Calculated properties

Formula, Space group, Theory, Remark, Result
Ba2Pd3Au, #166, r2SCAN, "metallic, and in good metals electrons carry most of the heat", ratio of bulk to shear moduli (K/G) 3.12; longitudinal wave speed c_L 3.37 km s⁻¹; shear sound velocity 1.60 km s⁻¹; Debye velocity 1.80 km s⁻¹; θ_D 190 K; amorphous limit of the lattice thermal conductivity 0.46 W m⁻¹ K⁻¹
AgPuH2Cl8, #2, r²SCAN+rVV10, -, average Bader charge of Ag 0.81 e; average Bader charge of Pu 2.23 e; average Bader charge of H 0.36 e; average Bader charge of Cl -0.47 e